Calculated properties

compound & case & functional & remark & singlet–triplet electronic energy gap (E$_{S}$ − E$_{T}$) [eV] \\
\hline
gaseous MnCp(CO)(PH3) & name: carbonyl(cyclopentadienyl)(phosphine)manganese & PBE0-D3(BJ)//ωB97X-D3(BJ) & the singlet is spin-contaminated, so the true gap may differ much; a ground state's spin is unsure & 0.40 \\